PBEsol ΔSCF on r2SCAN+rVV10 geometries run on clean Ir(111) surface, surface Ir atom (bonded to 9 Ir, and to I of the adsorbate; level with the adsorbate-free surface's top heavy atom; one of 3 alike) beside reacted HI (split into I (on Ir) and H (on Ir)), surface coverage 0.98 nm⁻² (remark: its lab check passed, but had no case like this; other products may be lower) finished: core-level Ir 4f7/2 binding energy (from the Fermi level, calibrated to one measured line) = 60.46 eV, core-level Ir 4f7/2 binding-energy shift (relative to the substrate's own line) = -0.35 eV